| Formula | Case | Method | Remark | Cation Bader charge averaged over cation layer 1 on both sides (layer 1 = outermost) [e] | Cation Bader charge averaged over cation layer 2 on both sides (layer 1 = outermost) [e] | Cation Bader charge averaged over cation layer 3 on both sides (layer 1 = outermost) [e] | Cation Bader charge averaged over cation layer 4 on both sides (layer 1 = outermost) [e] | Cation Bader charge averaged over cation layer 5 on both sides (layer 1 = outermost) [e] | Cation Bader charge averaged over cation layer 6 on both sides (layer 1 = outermost) [e] |
|---|---|---|---|---|---|---|---|---|---|
| unsupported (10-10) slab of corundum-type α-Ga2O3 (space group R-3c) containing 13 cation layers | pristine surface, indexed using lattice parameters 5.0, 5.0 and 13.4 Å | r²SCAN+rVV10 | not checked against measurements | 1.85 | 1.96 | 1.97 | 1.97 | 1.98 | 1.98 |